Simulation summary

Ba8RhAg6 [R-3] was studied in r2SCAN, where its volume equals 39 Å³/atom.

La8Ni2Rh [C2/m] was studied in r2SCAN, where its electrons per atom (filled shells, Ni 3d) equals 8.8 and its band centre from the Fermi level (filled shells, Ni 3d) equals -2.04 eV.